Computed values

crystal & symmetry & case & theory & formation energy with the Fermi level at midgap [eV] \\
\hline
La2O2Te & I4/mmm, No. 139 & Te_i, in the growth limit that most favours this defect & r²SCAN with HSE06 band edges & 2.22 \\
chalcopyrite AlGaN2 & - & Si_Ga, in the growth limit that most favours this defect & r²SCAN with HSE06 band edges & -0.40 \\
NASICON-type As3Hf2NaO12 & - & Hf_Na, in the growth limit that most favours this defect & r²SCAN with HSE06 band edges & 4.13 \\
Ca3S2Se & P-3m1, No. 164 & F_Se, in the growth limit that most favours this defect & r²SCAN with HSE06 band edges & -0.39 \\